* CaMgAmNbO6 (Pc): r²SCAN shifted to the HSE06 gap b-axis refractive index at 589 nm 2.08, n (λ = 589 nm, E at 12° to c) 2.09, refractive index at 589 nm in a direction 23° from the a axis 2.10
* monoclinic AuAsTe2 (#3): r²SCAN+rVV10 shifted to the HSE06 gap index of refraction for 589 nm light polarized perpendicular to the bc-plane 4.39, b-axis refractive index at 589 nm 5.09, index of refraction for c-polarized light (589 nm) 5.63
* monoclinic manganese gallium chloride (Mn3Ga2Cl8) (#12): r²SCAN+U+rVV10 shifted to the HSE06 gap b-axis refractive index at 589 nm 1.93, n (λ = 589 nm, E at 10° to c) 1.94, refractive index at 589 nm in a direction 28° from the a axis 1.97
* tetragonal rubidium holmium selenide (RbHoSe4) (#125): r²SCAN+rVV10 shifted to the HSE06 gap ordinary index n_o at 589 nm (E ⊥ c) 3.12, index of refraction for c-polarized light (589 nm) 2.33